Q: What does r2SCAN+rVV10 give for the reaction Si-O + H2O → Si-OH + H-O of one molecule with one Si-O bond in densified amorphous SiO2 (at one 1.63 Å bond picked as typical, with the attacked Si bonded to 4 O, and the leaving O to 2 Si at an angle of 131° to the bond, with the molecule beside it, before it reacts) (remark: the glass is a bond-switching model; other bonds change too)?
A: The Si(attacked)–O(leaving) distance is 1.65 Å, the interatomic distance from the attacked Si center to the O of the reacting molecule is 3.14 Å, the distance d(O–H) between the molecule's O and the H being transferred is 0.99 Å and the distance between the leaving O and the transferred H is 3.41 Å.

Q: What does r2SCAN+rVV10 give for the reaction Si-O + HBr → Si-Br + H-O of one molecule with one Si-O bond in organosilica glass (SiCOH) with Si:CH3 = 3:2 (model composition Si27C18O45H54) (initial state with the molecule adjacent, one site selected for a low TS, site geometry: d(Si–O) = 1.63 Å, ∠Si–O–Si = 140°, neighbors: 3 O + 1 C (attacked Si), 2 Si (leaving O)) (remark: the glass is a bond-switching model)?
A: The Si(attacked)–O(leaving) distance is 1.65 Å, the interatomic distance from the attacked Si center to the Br of the reacting molecule is 4.02 Å, the distance d(Br–H) between the molecule's Br and the H being transferred is 1.44 Å and the distance between the leaving O and the transferred H is 1.97 Å.